amorphous SiO2 with a surface OH density of 4.1 nm⁻², band of the antisymmetric C-H stretch of CH3 bonded to N (the 3rd highest in wavenumber of 3 such; one mode per cell) at the reacting site before the step O-H* + (O)2Hf(NEtMe)2* → (O)3Hf(NEtMe)* + HNEtMe (earlier: Hf(NEtMe)4 binds at O-H and loses NEtMe as HNEtMe, then the grafted group loses NEtMe as HNEtMe to another O-H), A_cell = 1.5 nm² by GGA-PBEsol (remark: not checked against measurements; one small patch, and a learned potential made the glass) → IR intensity per cell from the dynamic dipole normal to the surface 0.9 km/mol